Calculations on ZrNpLa$_{2}$N$_{4}$ [P2/m] with r2SCAN yield a mean atomic volume of 16 Å3/atom.
With r2SCAN, we obtain for Ca$_{2}$Si$_{9}$B$_{36}$C [Cm] an E$_{f}$ of -0.2 eV/atom.
With r²SCAN+rVV10, we obtain for Sr2Rh3PdBi4 [P-4m2] an ε$_{1}$ at 633 nm of -3.6 and an ε$_{2}$ at 633 nm of 9.8.
With r²SCAN+rVV10, we obtain for C$_{24}$H$_{32}$Lu$_{2}$O$_{22}$ [P$\bar{1}$] an electron effective mass along a direction 26° from [1$\bar{1}$0] of 19 m_e and an electron effective mass in a direction tilted 16 degrees from the perpendicular to the ab plane of 26 m_e.
With r2SCAN, we obtain for Co$_{3}$YSi$_{2}$ [Imma] an average Bader volume per Y atom of 14.1 Å³, an average Bader volume per Co atom of 13.7 Å³ and an average Bader volume per Si atom of 12.2 Å³.
With r2SCAN, we obtain for Sn$_{3}$NbTi$_{5}$ [P6$_{3}$/mcm] an abs(m$_{spin}$) on Nb (SOC) of 0.15 μB.
Calculations on FeRhPt2 [Cmmm] with r2SCAN yield a total magnetic moment per atom of 1.2 μB/atom.
Calculations on La2Cu4AgSn3 [P-4m2] with r2SCAN yield a number of 5d electrons per lanthanum atom in filled states of 2.2, an occupied La 5d band center relative to the Fermi level of -2.27 eV, a number of 4f electrons per lanthanum atom in filled states of 0.2, an occupied La 4f band center relative to the Fermi level of -1.68 eV, a number of 3d electrons per copper atom in filled states of 9.7 and an occupied Cu 3d band center relative to the Fermi level of -3.18 eV.
Calculations on Sc$_{7}$Cl$_{10}$ [C2/m] with r2SCAN yield an average Sc Bader charge of 1.17 e and an average Cl Bader charge of -0.77 e.
With r2SCAN, we obtain for Rh$_{3}$LaGe$_{2}$ [Imma] a DOS at the Fermi level of 0.16 per eV per atom.
Calculations on Ta$_{3}$Ti [P4/mmm] with r2SCAN (remark: metallic, and in good metals electrons carry most of the heat) yield an electronic thermal conductivity at 300 K from the Wiedemann–Franz law (PBEsol) of 23 W/(m K), a K/G of 3.22, a longitudinal wave speed c$_{L}$ of 4.13 km/s, a S-wave velocity V$_{S}$ of 1.94 km/s, a Debye-averaged speed of sound of 2.18 km/s, a Debye temperature θ$_{D}$ of 248 K and a theoretical minimum κ$_{L}$ of 0.65 W/(m K).
Calculations on Ir$_{2}$MgSc$_{2}$ [Immm] with r2SCAN yield a Sc 3d contribution to N(E$_{F}$) in states per eV per Sc atom of 0.54 and an Ir 5d contribution to N(E$_{F}$) in states per eV per Ir atom of 0.33.